Computed values

With binary-encounter-Bethe (BEB) theory on G0W0 levels//ωB97X-D3(BJ), we obtain for gaseous ZnCl2(AsH3) (name: (arsine)dichlorozinc) (remark: not checked against measurements) an electron-impact TICS at 12 eV of 0.433 Å², an electron-impact TICS at 15 eV of 2.39 Å², an electron-impact TICS at 20 eV of 5.93 Å², an electron-impact TICS at 30 eV of 10.7 Å², an electron-impact TICS at 50 eV of 14.3 Å² and an electron-impact TICS at 70 eV of 14.9 Å².